compound  space group  case  functional  result
HfIr3  Pm-3m  Pt substituting for Ir, 1 in 24  DFT (PBE)  unit-cell edge length a 3.966 angstrom; ⟨dNN⟩ (dopant site, 12-fold coordination) 2.815 angstrom; relative variation of the volume per atom 0.146 %
wurtzite SiGe  P63mc  (10-10) surface, 10.2 Å film, hydrogen-capped  HSE06@PBE  electron affinity χ 3.30 eV
trigonal HgZnSe₂  P3m1  (112̄0) surface plane, 8.3-Å-thick slab  PBE+D3(BJ)  electron affinity χ 4.31 eV
rhombohedral Li₄AuCuSb₂  R3m  (112̄0) surface plane, 9.0-Å-thick slab  DFT (PBEsol)  avg. NN distance rNN 2.619 angstrom; extent of the slab's atomic coordinates along the surface normal 7.682 angstrom; smallest interatomic separation 2.536 angstrom